According to r2SCAN meta-GGA, PZO (Amm2, orthorhombic) has a calculated minimum direct band gap of 3.37 eV. At the HSE06 hybrid DFT level, ZrVO4 (I41/a) shows a calculated minimum direct band gap of 2.17 eV and a calculated band gap with SOC of 2.17 eV. According to HSE06 hybrid DFT, AlPbIO6 (P312, trigonal) has a calculated minimum direct band gap of 3.49 eV and a calculated band gap with SOC of 3.19 eV. According to HSE06 hybrid DFT, SrZnBr4 (strontium zinc bromide) (I4_1/a, tetragonal) has a calculated minimum direct band gap of 4.63 eV. At the r²SCAN+U level, manganese(III) arsenate (P2_1/c, monoclinic) shows a calculated minimum direct band gap of 1.46 eV. At the HSE06 hybrid DFT level, CaGeB2O6 (R-3, rhombohedral) shows a calculated minimum direct band gap of 6.94 eV and a calculated band gap with SOC of 6.70 eV. In experiments on MnMoO4 (C2/m), the density is 4.05 g/cm³. According to HSE06 hybrid DFT, α-manganese molybdate (C2/m, monoclinic) has a calculated minimum direct band gap of 3.81 eV, a calculated band gap with SOC of 3.81 eV, a mass density of 4.12 g/cm^3 and a ΔE vs. competing phases of -101 meV/atom. At the r²SCAN+rVV10 level, Mg2CdZnS4 (I-42m) shows a calculated minimum direct band gap of 2.90 eV.